First-principles data

Within r2SCAN on r2SCAN+rVV10 geometries, a Cl atom (bonded to Si, and to Al of the surface) of intact adsorbed SiHCl3 on bare α-Al2O3(0001) (coverage 0.73 per nm²) (remark: at best metastable, as a reacted form is lower; a bond of the surface opens) is found to have a Cl Bader charge (ground state) of -0.77 e, a Bader charge of Cl with the core hole (hole charge included) of -0.02 e and an adsorbate Bader electron gain in the core-hole state (overstates charge transfer) of 0.15. Within PBE0-D3(BJ), the gas-phase reaction W(iBu)Cl5 → WCl5 + iBu (remark: spin-orbit coupling is treated only roughly) is found to have a DH_298 (bond dissociation enthalpy) of 91.1 kJ mol⁻¹ and a reaction entropy ΔSr (298 K, 1 bar) of 210 J/(mol K). Within DFT-HSE06, Ni replacing Ga in beta-Ga₂O₃ (charge 0, spin 1/2, on the Ga site with 6 O at a mean 2.00 Å, about C1 symmetry, nucleus: O with 2 Ga at 1.85 to 1.96 Å and 1 Ni at 1.91 Å, 1.91 Å from the atom with the most spin) is found to have a Fermi contact hyperfine coupling a_iso of ¹⁷O of -15.4 MHz, a uniaxial hyperfine constant b of the oxygen-17 nucleus (A∥ = a + 2b) of 1.49 MHz, a ¹⁷O quadrupole coupling constant of 6.79 MHz, an asymmetry parameter η of 0.55, a spin density integrated over the atom's Voronoi cell of -0.015 electrons and a s-orbital spin population in the atom's PAW sphere of 0.001 electrons. Within r2SCAN with semicore states, an In atom (bonded to 6 O at 2.14 to 2.29 Å) in amorphous In-Ga-Zn oxide (In:Ga:Zn = 2:1:1) (defect-free, quenched sample 5) (remark: such values missed their lab check, which had only other elements; a learned potential made the glass; the sign means little, as η is near 1) is found to have a C_Q(¹¹⁵In) of -103 MHz. gaseous NbO2Cl (name: chlorodioxoniobium) was studied in CCSD(T)//ωB97X-D3(BJ) (remark: not checked against measurements), where its IP_vert equals 11.22 eV, its AIE equals 10.83 eV, its electron affinity at the fixed neutral geometry equals 2.22 eV, its AEA equals 2.44 eV and its vertical detachment energy of the anion equals 2.52 eV. Within ωB97X-D3(BJ), the gas-phase abstraction Pt(MeCp)(CH3)3 + CH3 → Pt(MeCp)(CH2)(CH3)2 + CH4 is found to have a length of the reacting C–H bond in the first reactant of 1.10 angstrom, a Mayer bond order of the reacting C-H bond in the first reactant of 0.96, a Hirshfeld partial charge on the Pt atom of the first reactant of 0.49 e and a C Hirshfeld charge (reaction site, first reactant) of -0.22 e. Within vdW-DF2, dicobalt hexacarbonyl tert-butylacetylene adsorbed on Mo(110), with half a layer of O in threefold hollows (2×1) (coverage 0.55 per nm², reacted: 1 of its O on 2 Mo, 1 of its Co on 2 Mo, rearranged, and in the adsorbate 1 Co-C bond opened and 1 C-C and 1 Co-C bonds formed) (remark: not checked against measurements; other products may be lower) is found to have a ΔE_ads, reactive, from the gas phase (exothermic < 0) of -0.50 eV. the reaction Al(N(CH3)2)(acac)* → Al(acac)* + N(CH3)2* on Al-terminated θ-CuAl2(001) (acac: acetylacetonate) was studied in rev-vdW-DF2 (remark: this method missed its lab check), where its activation barrier relative to the adsorbed reactant equals 1.11 eV. H at an interstitial site in amorphous In-Ga oxide (In:Ga = 3:1 at. ratio) was studied in DFT-r2SCAN (remark: a learned potential made the glass; the activation energy is too high, to judge by measurements), where its std. dev. over samples of the long-range hopping barrier from the deepest site, charge +1 equals 0.19 eV. The reaction O-[C4H12NSi]* + Hf(NMe2)4 → O-Hf(NMe2)3* + [C4H12NSi]NMe2 (Hf(NMe2)4 = tetrakis(dimethylamido)hafnium) at a full inhibitor layer of bis(dimethylamino)dimethylsilane (bound by SiMe2(NMe2)2 + H* → SiC4H12N* + C2H7N; 1.4 per nm²), less one molecule per cell, on Cu2O(100) with 5.6 bridging OH per nm² (a model of copper's native oxide) (1.43 nm² cell, gas at 10 Pa) was studied in transition-state theory on optB88-vdW//r2SCAN+rVV10 (remark: not checked against measurements; with estimated vibrations), where its base-10 logarithm of the per-site net rate in s⁻¹ at 150 °C, assuming no competing reactions equals -10.7, its base-10 logarithm of the per-site net rate in s⁻¹ at 250 °C, assuming no competing reactions equals -9.6 and its base-10 logarithm of the per-site net rate in s⁻¹ at 350 °C, assuming no competing reactions equals -8.9. An O atom (neighbours Zn at 1.92 Å (which has 4 O), Zn at 2.03 Å (4 O), In at 2.09 Å (6 O), In at 2.28 Å (6 O); 1.77 Å from the defect) at an O vacancy (charge +2; the missing O was bonded to 1 In, 1 Ga and 2 Zn; nearest metals Zn at 1.6 Å, In at 2.3 Å, Zn at 2.3 Å, Ga at 2.7 Å and In at 3.4 Å) in amorphous InGaZnO4 (cooled at 270 K/ps) (1 eV broadening, energy scale calibrated to ZnO's measured peak) was studied in r2SCAN with half a core hole (remark: such values missed their lab check; a learned potential made the glass), where its oxygen K-edge XAS onset (0.25 Mb cross-section threshold) equals 531.69 eV, its O K-edge XAS intensity-weighted average energy (IWAE, 528–548 eV) equals 538.67 eV, its energy position of peak 1 of 3 in the O K-edge X-ray absorption near-edge structure equals 534.0 eV, its energy of the 2nd of 3 maxima in the oxygen K-edge X-ray absorption spectrum equals 537.8 eV and its hν at O K-edge XAS peak 3 of 3 equals 547.2 eV. An O atom (bonded to 3 In; 3.20 Å from the defect) at interstitial H (charge -1; as a hydroxyl; nearest metals Ga at 2.3 Å, In at 2.5 Å, In at 2.5 Å, In at 2.8 Å and Ga at 2.9 Å) in amorphous indium gallium zinc oxide with an atomic ratio of In:Ga:Zn = 3:1:1 was studied in HSE06 on r2SCAN geometries (remark: such values missed their lab check; a learned potential made the glass; it may ionize in a larger cell; metals trap two of the electrons, and in HSE06 such forms are almost never as stable as charge +1; includes a lasting rearrangement of the glass), where its oxygen-17 quadrupolar coupling C_Q equals 5.76 MHz. Within TASK, an N vacancy near the interface of Al2O3 on GaN(0001) (6.2 Å into the GaN from interface 2, the N face, (000-1), of GaN against Al2O3, at a site bonded to 4 Ga) (remark: one site in one model; the same calculation in HSE06 missed its lab check) is found to have a thermodynamic charge transition level ε(+1/0) referenced to the GaN valence band maximum of 2.57 eV and a thermodynamic charge transition level ε(0/-1) referenced to the GaN valence band maximum of 2.66 eV. Within r2SCAN+rVV10, monoclinic (P21/c) ZrO2 with Ce on 12.5% of the cation sites (clamped to the polar phase's (001) plane at 0% biaxial strain, in its own lowest orientation, one quasi-random Zr28Ce4O64 cell) is found to have a lattice angle β of 98.2 degrees, a unit-cell volume per cation site of 35.70 Å^3 and a σin-plane, mean (+ tensile, − compressive) of -1.1 GPa. The reaction O-Ru(EtCp)* + H2O + H2O → O-Ru(OH)* + EtCpH + H2O (co-reactant's ligand exchange; following O-H* + Ru(EtCp)(dmpd) → O-Ru(EtCp)* + Hdmpd; the grafted Ru is bonded to one O and one OH of the surface; dmpd = 2,4-dimethylpentadienyl) on silanol-terminated SiO₂(101) in the α-cristobalite structure, αOH = 4.9 OH/nm² (single silanols only) (lateral cell area of 1.63 nm²) was studied in r2SCAN+rVV10 (remark: this method missed its lab check on barriers; a lower path may exist; a spin crossing wasn't calculated; other bonds change too), where its maximum uphill energy along the full pathway through desorption, from any state to any later one equals 4.05 eV. Within optB88-vdW//rev-vdW-DF2, C₂H₅ adsorbed on the Ru(0001) surface (remark: the same calculation in rev-vdW-DF2 missed its lab check) is found to have an E_form using CH₄ gas and H₂ gas as references of 0.82 eV. [WO₂(C₂H₄NO₂)(OH)(H₂O)] in aqueous solution (distorted octahedral, singlet, ligand bound by 1 O on N and 1 carbonyl O, protonated at amide N; ligand, in any protonation state: acetohydroxamate) was studied in ωB97M-V/SMD//B3LYP-D4 with no outer waters, where its Wiberg bond order from W to the ligand's O on N equals 0.56, its Wiberg bond order from W to the ligand's carbonyl O equals 0.34, its WBI_min(W–O_oxo) equals 1.63, its greatest Wiberg BO of any W–oxo bond equals 1.67, its bond order between tungsten and coordinated OH⁻ from Wiberg analysis equals 0.81 and its Wiberg index of the tungsten–water bond equals 0.18. the gas-phase dissociation AgCl(PMe3) → AgCl + PMe3 was studied in B2GP-PLYP-D3(BJ)//ωB97X-D3(BJ) (remark: not checked against measurements), where its dissociation energy at 0 K equals 2.01 eV. a freestanding (1̄11)-oriented monoclinic HfO₂ (P21/c) thin film with a thickness of 6 cation layers (bare slab, 2 Dy_Hf + 1 V_O per 44 Å² cell, Dy in the middle layers) was studied in r2SCAN+rVV10 (remark: not checked against measurements; the k-mesh can miss a band edge; 4f levels left out), where its ionisation energy on the higher-vacuum-level side equals 6.86 eV, its ionisation energy I measured to the lower of the slab's two vacuum levels equals 6.34 eV, its electron affinity χ on the side with the higher vacuum level equals 3.38 eV, its electron affinity χ at the face with the lower vacuum level equals 2.86 eV and its calculated energy band gap (counting any surface states) equals 3.48 eV. The reaction O-H* + HfCp2Cl2 → O-Hf(C5H5)2Cl* + HCl (HfCp2Cl2 = dichlorobis(cyclopentadienyl)hafnium) at a full inhibitor layer of acetylacetone (enol) (bound by Hacac + OH* → C5H7O2* + H2O; 3.3 per nm²), less one molecule per cell, on a-HfO₂ slab with 6.7 surface OH per nm² (slab cell with a surface area of 1.19 nm²) was studied in ωB97M-V//r2SCAN+rVV10 (remark: not checked against measurements; a higher saddle may lie on the way; from a constrained structure, not a true saddle; one patch of a glass that a learned potential made; the true top may be higher), where its ETS − E(separated reactants) equals 2.43 eV, its transition-state energy relative to the adsorbed state equals 3.21 eV and its transition-state energy difference between the inhibited and uninhibited surfaces (inhibited − uninhibited, each at its best site) equals 3.04 eV. AlN (wurtzite), Be content 16.7% and Hf content 16.7% of cation sites (0 GPa, Al₃₂Be₈Hf₈N₄₈ quasirandom supercell, single configuration) was studied in DFT-HSE06 (remark: this method missed its lab check), where its calculated energy band gap (counting any defect levels) equals 3.74 eV. A Ga atom (bonded to 4 O; to 5 O without the defect; 2.09 Å from the defect) at an O vacancy (charge 0; the missing O was bonded to 1 In, 2 Ga and 1 Zn; nearest metals Ga at 1.6 Å, In at 1.7 Å, Ga at 2.1 Å, Zn at 2.5 Å and Zn at 3.6 Å) in amorphous indium gallium zinc oxide with an atomic ratio of In:Ga:Zn = 1:2:1 was studied in DFT-r2SCAN (remark: not checked against measurements; a learned potential made the glass; with the core hole its sign may differ), where its initial-state Ga 1s binding energy relative to the average for gallium in the defect-free film equals 0.26 eV and its Ga 1s binding energy shift without final-state effects, relative to the same atom in the absence of the defect equals 0.35 eV. Within B3LYP-D4/C-PCM with no outer waters, [Hg(OH)(H₂O)₂]+ (solvent: water) (distorted T-shaped, singlet) is found to have a length of the O–H bond to the most positive H atom of 0.976 angstrom, a zero-point energy of 159.4 kJ mol⁻¹ and a number of atoms coordinated to Hg of 3. C2H4 adsorbed on Si(110), with one H on each top Si atom (coverage 0.80 per nm², intact) was studied in r2SCAN+rVV10 (remark: not checked against measurements; at best metastable, as a reacted form is lower in r2SCAN+rVV10), where its adsorption energy, defined as E(adsorbate/surface) − E(surface) − E(free adsorbate) equals -0.16 eV.